Computed values

crystal; space group; functional; result
Cu2CoF8; P-1, No. 2; r2SCAN+U+rVV10; "b-axis hole effective mass 6.6 mₑ; hole mass along an axis tilted 3° from [10−1] 38 mₑ"
C8H24La2O20P4; P-1, No. 2; r2SCAN+rVV10; hole mass along an axis tilted 2° from [111] 15 mₑ